Simulation summary

formula & space group & case & method & remark & result \\
\hline
bare silicon (001) wafer surface, 2×1 reconstructed & - & reaction P(SiH3)3(g) → P(SiH3)2* + SiH3* (dissociative adsorption; the two halves go to the two atoms of one dimer) at whichever two nearby dimer atoms give the lowest path (bare Si and bare Si), 2.36 nm² cell & RPBE//r2SCAN+rVV10 & not checked against measurements & precursor-state adsorption energy before reaction (negative = bound) -0.47 eV; ΔE$_{rxn}$ from the separated reactants to the product -1.34 eV; product energy referenced to the separated reactants, at the energetically preferred site found -1.45 eV \\
bond-cleaving attack of water, assisted by F⁻, on the Si–N bond of the Si3N4 cluster model Si(NH$_2$)$_3$-N(SiH$_3$)$_2$ in the aqueous phase & - & 3 further explicit waters, etchant at 1 mol/L, associative path & r2SCAN-D4/SMD//B3LYP-D4 & this method missed its lab check; ωB97M-V's Si-N barriers are far below those from measured etch rates & activation free energy at 25 °C (largest rise from the reactants or any earlier minimum) 76.4 kJ/mol; log10 of the pseudo-first-order Eyring rate constant per bond in s⁻¹ at 25 °C and 1 mol/L etchant -0.6 \\
gas-phase dissociative ionization e⁻ + Cu(acac)(OH2) → Cu(OH2)⁺ + acac + 2 e⁻ & - & acac: acetylacetonato & PBE0-D3(BJ)//ωB97X-D3(BJ) & not checked against measurements & thermochemical reaction threshold ΔE(0 K) 10.09 eV \\
amorphous In-Ga-Zn oxide (In:Ga:Zn = 5:1:6) & - & O atom (bonded to 3 In; 3.41 Å from the defect) at interstitial H (charge -1; as H on metal; nearest metals In at 2.1 Å, In at 2.2 Å, In at 2.2 Å, In at 2.9 Å and Zn at 2.9 Å) & DFT (r2SCAN) & such values missed their lab check; a learned potential made the glass; usually not the lowest form at this charge & nuclear quadrupole coupling constant C_Q of ¹⁷O 3.26 MHz; electric-field-gradient (EFG) asymmetry η 0.68 \\
uncovered (110) face of molybdenum & - & C atom (in C6H16NSi; bonded to H, N and 2 C; one of 2 alike) of reacted SiH3(NiPr2) (split into C6H16NSi (on Mo) and H (on Mo)), coverage 0.89 per nm² & r2SCAN ΔSCF on r2SCAN+rVV10 geometries & not checked against measurements; other products may be lower; the hole is probably overscreened in this small cell; a charge-transfer final state, so the main line may lie higher & core-level C 1s binding-energy shift (relative to C bonded to H, N and 2 C in gaseous SiH3(NiPr2), after adding the adsorbate-free surface's work function) -0.68 eV; final-state (screening) part of the C 1s shift (relative to C bonded to H, N and 2 C in gaseous SiH3(NiPr2), after adding the adsorbate-free surface's work function) -1.52 eV \\
amorphous In-Ga-Zn oxide (In:Ga:Zn = 1:2:1) & - & In atom (bonded to 5 O; to 6 O without the defect; 2.58 Å from the defect) at an O vacancy holding one H (charge -1; as H on metal; the missing O was bonded to 3 Ga; nearest metals In at 1.6 Å, Zn at 1.7 Å, In at 2.6 Å, Ga at 2.7 Å and Zn at 3.9 Å) & DFT (r2SCAN) & such values missed their lab check, which had only other elements; a learned potential made the glass; metals trap two of the electrons, and in HSE06 such forms are almost never as stable as charge +1 & C_Q (e²qQ/h) of ¹¹⁵In 143 MHz; electric-field-gradient (EFG) asymmetry η 0.55 \\
amorphous phase of InGaZnO$_4$ (270 K/ps quench) & - & defect-free, quenched sample 2 & LAK ΔSCF on r2SCAN geometries & such values missed their lab check; a learned potential made the glass & Δ[E$_B$(O 1s) − E$_B$(In 3d)] (mean binding energies, relative to crystalline In$_2$O$_3$) 0.21 eV; average O 1s − Ga 2p core-level binding energy difference minus that of crystalline β-Ga$_2$O$_3$ -0.37 eV; Δ[E$_B$(O 1s) − E$_B$(Zn 2p)] (mean binding energies, relative to crystalline ZnO) -0.32 eV \\
CH$_3$C(CH$_2$)NCCHN* ⟶ CH$_2$C(CH$_2$)NCCHN* + H* at the Ni-terminated (100) facet of δ-phase Ni$_2$Si (lattice constants b < a < c) & - & - & rev-vdW-DF2 & not checked against measurements & reaction energy at infinite separation of the adsorbed species 0.24 eV \\
SiF$_2$N(CH$_3$)$_2$ adsorbed on Si-terminated t-WSi$_2$(112) & - & - & optB88-vdW//rev-vdW-DF2 & the same calculation in rev-vdW-DF2 missed its lab check & formation energy relative to CH$_4$(g), NH$_3$(g), SiH$_4$(g), HF(g) and H$_2$(g) -2.95 eV \\
the aqueous cleavage of the Hf-N bond of Hf(OH)3-NHHf(OH)3 (a cluster model of the oxidised surface of a nitride of Hf) by acid hydrolysis with H3O⁺ & - & 3 further explicit waters, etchant at 1 mol/L, hydrolysis & ωB97M-V/C-PCM//B3LYP-D4 & this method missed its lab check; no saddle was found, so a constrained structure stands in for it; includes the metal's uptake of water; the metal may hold too few waters; forms with a further bridge, which can be much lower, were left out & free energy barrier to Hf–N bond breaking measured from the isolated reactants at 25 °C -138.4 kJ/mol \\
the gas-phase dissociative electron attachment e⁻ + SnF(NH2)2 → Sn(NH2)2 + F⁻ & - & - & CCSD(T)//ωB97X-D3(BJ) & not checked against measurements & thermochemical reaction threshold ΔE(0 K) -0.22 eV \\
host Si-O bond close to the interface of an amorphous SiO$_2$ film on amorphous InGaZnO$_4$ & - & 0.4 Å into the amorphous InGaZnO4 from interface 1, total charge 0, reaction: among the atoms of Si-O + a free H atom, a step that breaks In-O, In-O and Zn-O and forms In-O, Zn-O, Zn-O and O-H & DFT (r2SCAN) & one path at one site in one model; a more direct path may be much lower; only H's modes are counted; not checked against measurements & zero-point energy correction to the forward activation energy, with hydrogen -0.014 eV; forward-barrier shift from zero-point motion with deuterium -0.010 eV; ZPVE correction to the reverse reaction barrier with H -0.219 eV; zero-point shift of the backward barrier, ²H -0.155 eV; ZPE correction to the reaction energy (H) 0.205 eV; reaction ZPE change, products minus reactants, with D 0.145 eV \\
freestanding ZrO$_2$ membrane with (111) faces and 4 cation layers, derived from the cubic Fm-3m polymorph & - & bare, held to its symmetry & HSE06 on r2SCAN+rVV10 geometries & not checked against measurements; keeps its phase only while its symmetry is held; the k-mesh can miss a band edge & ionisation energy (mean of both faces) 7.88 eV; mean electron affinity of the two faces 2.67 eV; calculated VBM–CBM gap (counting any surface states) 5.21 eV \\
a-In–Ga–Zn–O with cation ratio In:Ga:Zn = 2:3:1 & - & H on metal at an O vacancy holding two H (charge 0) & DFT (r2SCAN) & such values missed their lab check, which had only other elements; a learned potential made the glass & avg. absolute ²H QCC (C_Q, 4 sites) 0.076 MHz; smallest absolute ²H quadrupole coupling constant C_Q among 4 sites 0.062 MHz; largest absolute ²H quadrupole coupling constant C_Q among 4 sites 0.090 MHz; 1σ variation over 4 sites in the unsigned ²H NMR quadrupolar coupling C_Q 0.013 MHz \\
TiN(111), with a full layer of O in the places of the next N, and H on one O in three & - & (cyclopentadienyl)trimethoxohafnium adsorbed, 0.93 nm² cell & transition-state theory on r2SCAN+rVV10 & not checked against measurements; crowded by its periodic images & Arrhenius activation energy E$_a$,des for desorption of the intact molecule, T = 250 °C 1.64 eV; log10 of the prefactor of molecular desorption in s⁻¹ at 250 °C 22.0; lg(k$_{des}$/s⁻¹), molecular desorption, T = 150 °C 2.5; lg(k$_{des}$/s⁻¹), molecular desorption, T = 250 °C 6.2; lg(k$_{des}$/s⁻¹), molecular desorption, T = 350 °C 8.8; lg(k$_{des}$/s⁻¹), molecular desorption, T = 450 °C 10.6 \\
sinoite (Si$_2$N$_2$O) & - & substitutional Sn on the Si site, charge 0, atom: Si with 1 O at 1.62 Å and 3 N at 1.72 to 1.73 Å, 3.2 Å from the defect & HSE06 ΔSCF on r2SCAN geometries & such values missed their lab check; the frozen core may make Si's shifts 10 to 20% too large & Si 2p core-electron binding energy shift (ΔCEBE) relative to the pristine lattice -0.27 eV \\
the gas-phase dissociative electron attachment e⁻ + Rh(acac)(cod) → Rh(cod)⁻ + acac & - & acac: acetylacetonato, cod: 1,5-cyclooctadiene & ωB97M-V//ωB97X-D3(BJ) & not checked against measurements; a ground state's spin is unsure & thermochemical reaction threshold ΔE(0 K) 4.26 eV \\
clean (111) facet of Cu & - & (cyclopentadienyl)tris(dimethylamido)hafnium adsorbed on a full inhibitor layer of 1-hexyne (bound by BuCCH → C6H9* + ½ H2; 6.1 per nm²), less one molecule per cell,, 1.48 nm² cell, gas at 10 Pa & transition-state theory on r2SCAN+rVV10 & not checked against measurements; with estimated vibrations & log10 of the fractional coverage of physisorbed or chemisorbed intact molecules in equilibrium with the gas at 250 °C, not counting reactions -9.8 \\
gas-phase ion-pair dissociation e⁻ + SiF$_2$BrI → SiF$_2$I⁺ + Br⁻ + e⁻ & - & - & ωB97M-V//ωB97X-D3(BJ) & not checked against measurements & thermochemical reaction threshold ΔE(0 K) 8.82 eV \\
amorphous oxide of In and Zn in the atomic ratio 1:1 & - & O atom (neighbours Zn at 1.97 Å (which has 3 O), In at 2.24 Å (5 O), In at 2.28 Å (6 O), In at 2.31 Å (5 O); 2.75 Å from the defect) at an O vacancy holding one H (charge +1; as H on metal; the missing O was bonded to 2 In and 1 Zn; nearest metals Zn at 1.9 Å, In at 1.9 Å, In at 2.1 Å, Zn at 3.4 Å and Zn at 3.5 Å) & HSE06 on r2SCAN geometries & such values missed their lab check; a learned potential made the glass & nuclear quadrupole coupling constant C_Q of ¹⁷O 4.89 MHz; electric-field-gradient (EFG) asymmetry η 0.27 \\
the reactant complex of the gas-phase protolysis RhCl3 + CH3OH → Rh(CH3O)Cl2 + HCl & - & singlet & ωB97M-V//ωB97X-D3(BJ) & not checked against measurements; a ground state's spin is unsure & ΔH(298 K) relative to separated reactants -108.2 kJ/mol \\
hydrogen-passivated Ge(100)-2×1 surface with one hydrogen atom on each dimer atom & - & etch step (*Ge)2(*GeH)GeF + H2O(g) → (*Ge)2GeF(OH) + *GeH2 (H2O breaking the Ge-Ge dimer bond), 1.28 nm² cell & r2SCAN+rVV10 & so low a frequency is only rough & transition-state imaginary frequency ν‡ (lower limit) 113 1/cm \\
m-HfO$_2$ & - & substitutional B on the Hf site, charge +1, spin 1, about C1 symmetry, nucleus: Hf with 7 O at 2.02 to 2.34 Å, 4.03 Å from the atom with the most spin & PBEsol on HSE06 geometries & a lower, rearranged state exists; the isotropic part lacks core polarization & isotropic component of the ¹⁷⁷Hf hyperfine tensor -12.5 MHz; axial hyperfine constant b of hafnium-177 with A∥ = a + 2b 0.94 MHz \\
α-quartz SiO$_2$ & P3$_2$21 & substitutional S on the O site complexed with a Cu interstitial, charge +1 & DFT (r2SCAN) & - & Bader charge on a single O atom at 3.9 Å from the defect centre -1.63 e; Bader charge on a single Si atom at 4.0 Å from the defect centre 3.26 e \\